Computed values

[PET-OMat-S+D3(BJ) (machine-learned potential)] SnO [Pmn21], +1% strain applied along the [001] axis: softest optical mode frequency at q = 0 (negative if unstable) = 97.30 cm-1
[GFN1-xTB (tight binding)] wurtzite InN [P63mc], -0.5% equibiaxial strain in (11-20): softest optical mode frequency at q = 0 (negative if unstable) = 67.42 cm-1
[MACE-MPA-0 (machine-learned potential)] As2Sb2Se3Te3 [C2/m]: softest optical mode frequency at q = 0 (negative if unstable) = -104.7 cm-1
[MACE-MPA-0 (machine-learned potential)] Zn2BaPAs [P3m1]: softest optical mode frequency at q = 0 (negative if unstable) = 69.65 cm-1
[r²SCAN] Na3PO4 [I-42m]: softest optical mode frequency at q = 0 (negative if unstable) = 130.1 cm-1
[PBEsol] CdInAlO4 [R3m], -1% uniaxial strain along [0001]: softest optical mode frequency at q = 0 (negative if unstable) = 68.52 cm-1
[PET-OMat-S (machine-learned potential)] Ga2MgNaGe2 [P3m1]: softest optical mode frequency at q = 0 (negative if unstable) = 84.10 cm-1
[MACE-MPA-0 (machine-learned potential)] Hf2PtNiSn2 [R3m]: softest optical mode frequency at q = 0 (negative if unstable) = 82.31 cm-1